Calculated properties

amorphous Ni50B35Ta15 by r2SCAN meta-GGA (remark: a learned potential made the glass) -> mass density 10.06 g cm⁻³, average coordination number Z 11.4, average bond length 2.392 Å, formation energy -0.229 eV/atom
Fe<sub>83</sub>B<sub>17</sub> glass by r2SCAN meta-GGA (remark: a learned potential made the glass) -> mass density 7.418 g cm⁻³, average coordination number Z 12.3, average bond length 2.490 Å, formation energy 0.0452 eV/atom
amorphous Ge<sub>25</sub>Si<sub>20</sub>Ga<sub>11</sub>Se<sub>44</sub> by r²SCAN+rVV10 (remark: a learned potential made the glass) -> mass density 4.290 g cm⁻³, modulus of elasticity in tension 41.4 GPa, average coordination number Z 3.21, average bond length 2.421 Å, formation energy -0.207 eV/atom
amorphous 95.3SiO<sub>2</sub>-4.7Al<sub>2</sub>O<sub>3</sub> (mol%) by r²SCAN+rVV10 (remark: a learned potential made the glass) -> mass density 2.260 g cm⁻³, modulus of elasticity in tension 71.5 GPa, average number of nearest neighbors per cation 4.00, average bond length 1.630 Å, formation energy -2.98 eV/atom
amorphous Si<sub>11</sub>S<sub>50</sub>Te<sub>39</sub> by r²SCAN+rVV10 (remark: a learned potential made the glass) -> mass density 3.726 g cm⁻³, modulus of elasticity in tension 14.5 GPa, average coordination number Z 2.33, average bond length 2.387 Å, formation energy -0.121 eV/atom
amorphous 29.9Al<sub>2</sub>O<sub>3</sub>-32.5CaO-28.6SrO-9.1SiO<sub>2</sub> (mol%) by r²SCAN+rVV10 (remark: a learned potential made the glass) -> mass density 3.299 g cm⁻³, modulus of elasticity in tension 80.4 GPa, average number of nearest neighbors per cation 5.05, average bond length 2.170 Å, formation energy -3.24 eV/atom
amorphous 66.7SiO<sub>2</sub>-21.3Y<sub>2</sub>O<sub>3</sub>-12Al<sub>2</sub>O<sub>3</sub> (mol%) by r²SCAN+rVV10 (remark: a learned potential made the glass) -> mass density 3.470 g cm⁻³, modulus of elasticity in tension 95.2 GPa, average number of nearest neighbors per cation 4.94, average bond length 1.957 Å, formation energy -3.30 eV/atom
amorphous Si<sub>0.57</sub>Al<sub>0.43</sub>O<sub>0.647</sub>N<sub>0.759</sub> by r²SCAN+rVV10 (remark: a learned potential made the glass) -> mass density 2.929 g cm⁻³, modulus of elasticity in tension 177 GPa, average number of nearest neighbors per cation 4.09, average bond length 1.763 Å, formation energy -1.97 eV/atom
Fe<sub>84</sub>B<sub>10</sub>Ni<sub>6</sub> glass by r2SCAN meta-GGA (remark: a learned potential made the glass) -> mass density 7.567 g cm⁻³, average coordination number Z 12.4, average bond length 2.526 Å, formation energy 0.0794 eV/atom
amorphous 73.4TiO<sub>2</sub>-26.6Bi<sub>2</sub>O<sub>3</sub> (mol%) by r²SCAN+rVV10 (remark: a learned potential made the glass) -> mass density 6.271 g cm⁻³, modulus of elasticity in tension 80.3 GPa, average number of nearest neighbors per cation 5.60, average bond length 2.103 Å, formation energy -2.58 eV/atom
amorphous La92Zr8 oxide by r²SCAN+rVV10 (remark: a learned potential made the glass) -> mass density 6.126 g cm⁻³, modulus of elasticity in tension 82.6 GPa, average number of nearest neighbors per cation 6.23, average bond length 2.424 Å, formation energy -3.67 eV/atom
amorphous 58.1ZrO<sub>2</sub>-16.3Bi<sub>2</sub>O<sub>3</sub>-25.6TiO<sub>2</sub> (mol%) by r²SCAN+rVV10 (remark: a learned potential made the glass) -> mass density 6.157 g cm⁻³, modulus of elasticity in tension 98.0 GPa, average number of nearest neighbors per cation 6.06, average bond length 2.147 Å, formation energy -3.00 eV/atom
amorphous As<sub>41</sub>Ge<sub>20</sub>Te<sub>39</sub> by r²SCAN+rVV10 (remark: a learned potential made the glass) -> mass density 5.166 g cm⁻³, modulus of elasticity in tension 23.4 GPa, average coordination number Z 2.84, average bond length 2.579 Å, formation energy 0.0898 eV/atom
amorphous Zr50B39Ti11 by r2SCAN meta-GGA (remark: a learned potential made the glass) -> mass density 5.852 g cm⁻³, average bond length 2.785 Å, formation energy -0.319 eV/atom
amorphous 54.8B<sub>2</sub>O<sub>3</sub>-41.3SiO<sub>2</sub>-4P<sub>2</sub>O<sub>5</sub> (mol%) by r²SCAN+rVV10 (remark: a learned potential made the glass) -> mass density 2.066 g cm⁻³, modulus of elasticity in tension 37.2 GPa, average number of nearest neighbors per cation 3.32, average bond length 1.456 Å, formation energy -2.63 eV/atom
amorphous Mo<sub>47</sub>B<sub>40</sub>Al<sub>13</sub> by r2SCAN meta-GGA (remark: a learned potential made the glass) -> mass density 7.445 g cm⁻³, average coordination number Z 11.3, average bond length 2.547 Å, formation energy -0.101 eV/atom
amorphous Ni50B38Ti12 by r2SCAN meta-GGA (remark: a learned potential made the glass) -> mass density 6.941 g cm⁻³, average coordination number Z 11.4, average bond length 2.351 Å, formation energy -0.287 eV/atom
amorphous Zn54Ge20W20In6 oxide by r²SCAN+rVV10 (remark: a learned potential made the glass) -> mass density 5.761 g cm⁻³, modulus of elasticity in tension 69.8 GPa, average number of nearest neighbors per cation 4.54, average bond length 1.923 Å, formation energy -1.85 eV/atom
amorphous Ge<sub>38</sub>Sb<sub>32</sub>Te<sub>18</sub>Se<sub>12</sub> by r²SCAN+rVV10 (remark: a learned potential made the glass) -> mass density 5.591 g cm⁻³, modulus of elasticity in tension 36.1 GPa, average coordination number Z 3.18, average bond length 2.677 Å, formation energy 0.0573 eV/atom
amorphous Ta50Ti35Bi15 oxide by r²SCAN+rVV10 (remark: a learned potential made the glass) -> mass density 6.777 g cm⁻³, modulus of elasticity in tension 94.1 GPa, average number of nearest neighbors per cation 5.72, average bond length 2.009 Å, formation energy -2.93 eV/atom
amorphous SiO<sub>0.819</sub>N<sub>0.787</sub> by r²SCAN+rVV10 (remark: a learned potential made the glass) -> mass density 2.677 g cm⁻³, modulus of elasticity in tension 155 GPa, average number of nearest neighbors per cation 4.00, average bond length 1.692 Å, formation energy -1.90 eV/atom
amorphous Zn64In36 oxide by r²SCAN+rVV10 (remark: a learned potential made the glass) -> mass density 6.134 g cm⁻³, modulus of elasticity in tension 96.3 GPa, average number of nearest neighbors per cation 4.62, average bond length 2.054 Å, formation energy -1.63 eV/atom
amorphous Sb25Ge13Se37Te25 by r²SCAN+rVV10 (remark: a learned potential made the glass) -> mass density 5.164 g cm⁻³, modulus of elasticity in tension 18.0 GPa, average coordination number Z 2.62, average bond length 2.648 Å, formation energy -0.111 eV/atom
amorphous Al<sub>0.5</sub>Si<sub>0.5</sub>O<sub>0.734</sub>N<sub>0.677</sub> by r²SCAN+rVV10 (remark: a learned potential made the glass) -> mass density 2.967 g cm⁻³, modulus of elasticity in tension 180 GPa, average number of nearest neighbors per cation 4.18, average bond length 1.778 Å, formation energy -2.11 eV/atom
amorphous 33.8La<sub>2</sub>O<sub>3</sub>-49.6SiO<sub>2</sub>-16.5Al<sub>2</sub>O<sub>3</sub> (mol%) by a learned potential -> mass density 4.479 g cm⁻³, number density (ρ<sub>N</sub>) 68.91 atoms/nm³, coordination number averaged over all cations 5.494
amorphous Sb<sub>28</sub>Se<sub>58</sub>S<sub>14</sub> by r²SCAN+rVV10 (remark: a learned potential made the glass) -> mass density 4.767 g cm⁻³, modulus of elasticity in tension 18.6 GPa, average bond length 2.548 Å, formation energy -0.0944 eV/atom
amorphous Ga<sub>12</sub>Ge<sub>7</sub>Te<sub>43</sub>S<sub>38</sub> by r²SCAN+rVV10 (remark: a learned potential made the glass) -> mass density 4.467 g cm⁻³, modulus of elasticity in tension 23.0 GPa, average coordination number Z 2.56, average bond length 2.471 Å, formation energy -0.205 eV/atom
amorphous Al<sub>0.6</sub>Si<sub>0.4</sub>O<sub>0.68</sub>N<sub>0.68</sub> by r²SCAN+rVV10 (remark: a learned potential made the glass) -> mass density 3.036 g cm⁻³, modulus of elasticity in tension 187 GPa, average number of nearest neighbors per cation 4.19, average bond length 1.793 Å, formation energy -2.12 eV/atom
amorphous Ge<sub>11</sub>Sn<sub>9</sub>S<sub>41</sub>Te<sub>39</sub> by r²SCAN+rVV10 (remark: a learned potential made the glass) -> mass density 4.419 g cm⁻³, modulus of elasticity in tension 20.7 GPa, average coordination number Z 2.48, average bond length 2.494 Å, formation energy -0.120 eV/atom
amorphous Ag24Si22S54 by r²SCAN+rVV10 (remark: a learned potential made the glass) -> mass density 3.834 g cm⁻³, modulus of elasticity in tension 33.5 GPa, average coordination number Z 3.62, average bond length 2.409 Å, formation energy -0.437 eV/atom
amorphous 81.7SiO<sub>2</sub>-12.4P<sub>2</sub>O<sub>5</sub>-5.9Al<sub>2</sub>O<sub>3</sub> (mol%) by r²SCAN+rVV10 (remark: a learned potential made the glass) -> mass density 2.331 g cm⁻³, modulus of elasticity in tension 66.0 GPa, average number of nearest neighbors per cation 4.02, average bond length 1.616 Å, formation energy -2.82 eV/atom
amorphous Si<sub>0.64</sub>Ca<sub>0.28</sub>Mg<sub>0.08</sub>O<sub>1.074</sub>N<sub>0.377</sub> by r²SCAN+rVV10 (remark: a learned potential made the glass) -> mass density 2.764 g cm⁻³, modulus of elasticity in tension 97.6 GPa, average number of nearest neighbors per cation 4.62, average bond length 1.976 Å, formation energy -2.58 eV/atom